DFT results

We ran r²SCAN+U on a random alloy of Ni0.25Mn0.75MoO4 (P2/c) and found that its enthalpy of formation is -1.98 eV/atom. When a neutral S vacancy defect in beta-SnS (No. 63) (S-rich conditions) is calculated with r²SCAN+rVV10 (remark: Another defect let the crystal relax to a form that is 8 meV per atom lower, so the crystal is unstable at 0 K, and these numbers are for the undistorted form), the change in total magnetic moment is 0.0 μ_B. We ran HSE06 on a Sc atom occupying an Al lattice site paired with a Sc atom occupying an Al lattice site in wurtzite AlN (No. 186) and found that its trap level E_t − E_v (0/-) is 5.23 eV and its trap depth E_c − E_t (0/-) is 0.37 eV. When a (001)-oriented surface of tetragonal ErTiSi (erbium titanium silicide) (No. 129) (top layer Er, then Si) is calculated with r²SCAN, the outward relaxation of surface Er atoms relative to the slab center is -0.09 Å. When monoclinic PtCu2Y2Ba3O10 (No. 12) is calculated with r²SCAN, the ΔE_hull is 0.0 meV per atom, the cohesion energy is 5.54 eV/atom, the D_calc is 6.88 g/cm3 and the E_form (SOC) is -2.417 eV/atom. When interstitial H in DyPS4 (I41/acd) is calculated with HSE06 (remark: 4f levels left out), the trap level E_t − E_v (+/-) is 2.17 eV and the trap depth E_c − E_t (+/-) is 1.04 eV. When a Ga atom occupying a Zr lattice site paired with a Sr atom occupying a Zr lattice site in m-ZrO2 is calculated with r²SCAN (remark: the host may rearrange around Ga_Zr–Sr_Zr(-1)), the trap level E_t − E_v (-/3-) is 1.16 eV. We ran r²SCAN with HSE06 band edges on the F self-interstitial in hexagonal LaSeF (No. 194) (optimal growth conditions for forming the defect) and found that its formation energy E_f of the defect with charge +1 for a Fermi level at the top of the valence band is 2.23 eV, its formation energy E_f of the defect with charge 0 for a Fermi level at the top of the valence band is 2.79 eV and its formation energy E_f of the defect with charge -1 for a Fermi level at the top of the valence band is 3.71 eV.